Calculated properties

1. gaseous YH(OMe)2⁻, doublet, anion of: hydridodimethoxoyttrium: ωB97X-D3(BJ) yttrium–hydrogen distance (centre to ligand) 2.070 Å, yttrium–oxygen distance (centre to ligand) 2.049 Å, angle between the Y–H and Y–O bonds 108 °, θ(O–Y–O) 112 °